Calculated properties

[HSE] wurtzite GaN [P63mc], F on N's site next to P on N's site, charge +1, spin 1/2, about C1 symmetry, nucleus: Ga with 4 N at 1.94 to 1.95 Å, 3.14 Å from the atom with the most spin (remark: this charge is never the stable one; the isotropic part lacks core polarization): ⁶⁹Ga isotropic hyperfine coupling = 49.3 MHz, dipolar hyperfine coupling T(⁶⁹Ga) (A∥ = A_iso + 2T) = 3.18 MHz